DFT results

Formula & Symmetry & System & Method & Remark & Result \\
\hline
CsRbCu$_2$BrCl$_3$ & Cm & - & M11 & - & calculated minimum direct band gap 8.599 eV \\
La3FeSb & P4mm & - & PET-OMat-S (machine-learned potential) & - & Hill shear modulus 12.11 GPa; E$_{VRH}$ 33.28 GPa; C11 62.11 GPa; C12 34.50 GPa; C13 30.16 GPa; C33 85.84 GPa \\
Mg$_3$HgTe$_4$ & P$\bar{4}$3m & at 2 GPa & DFT (r2SCAN) & - & lowest ω$_{opt}$(Γ) (< 0 if imaginary) 26.96 cm^-1; lattice thermal conductivity (κ$_{xx}$ + κ$_{yy}$ + κ$_{zz}$)/3 at room temperature 1.988 W/mK; mean phonon thermal conductivity κ$_{ph}$ at room temperature, excluding phonon-isotope scattering 2.020 W/mK \\
TaZnSi$_2$ & P4/mmm & on the lattice of TaZnAl2 & DFT-PBEsol & - & DOS near E$_F$ (about ±0.2 eV) 0.636 states/eV per atom; isotropically averaged Drude plasma energy 7.316 eV; unscreened plasma energy in the basal plane 7.053 eV; unscreened plasma frequency along c 7.814 eV; product of resistivity and electron mean free path, averaged over directions 6.857 10⁻¹⁶ Ω m²; basal-plane resistivity scaling figure of merit (ρ$_{0λ}$) 7.324 10⁻¹⁶ Ω m² \\
YCd$_2$NbO$_6$ & R3 & - & DFT-PBEsol & - & static dielectric constant κ 26.9 \\
Ba$_3$Sc$_4$O$_9$ & R$\bar{3}$ & +4.5% biaxial strain in the (11-20) plane & r2SCAN+rVV10 & - & energy relative to the unstrained structure 46.95 meV atom⁻¹; average in-plane stress (tensile positive) 10.90 GPa \\
MoAlN2 & P3m1 & - & PET-MAD-S 1.6 (machine-learned potential) & - & lowest ω$_{opt}$(Γ) (< 0 if imaginary) 170.3 cm^-1 \\
CuAl$_3$P$_2$Se$_2$ & P$\bar{4}$m2 & on the lattice of CuGa3P2Se2 & DFT (r2SCAN) & - & average nearest-neighbor distance 2.382 Å; average of the 4 shortest interatomic distances from the Al site 2.386 Å \\
MgSiF$_6$ & Fm$\bar{3}$m & - & hybrid DFT (HSE06) & without LO-TO splitting & ω$_{max}$(Γ) 748 cm^-1 \\
Pd$_2$PtSn & P4/mmm & -4.5% biaxial strain in the (001) plane, other dimensions held & hybrid DFT (HSE06) & doubtful: the average over energy may be far from the value at the Fermi level itself, and can even change the other way & DOS near E$_F$ (about ±0.2 eV) 0.222 states/eV per atom \\
InGa$_5$BAs$_7$ & R3m & -1.5% uniaxial strain along [0001] & HISS & - & calculated minimum direct band gap 0.427 eV; energy relative to the unstrained structure 2.694 meV atom⁻¹; σ$_{uniaxial}$ (tensile > 0) -2.613 GPa \\
Ti6ZnGa & Pm-3 & - & rVV10 & - & formation energy per atom -0.20 eV/atom \\